Within HSE06 on r²SCAN geometries, a Ga atom (bonded to 4 O at 1.81 to 1.93 Å) in amorphous InGaZnO₄ with a low mass density of 4.75 g cm⁻³ (defect-free, quenched sample 1) (remark: such values missed their lab check; a learned potential made the glass) is found to have a quadrupole coupling C_Q of ⁷¹Ga of 18.9 MHz.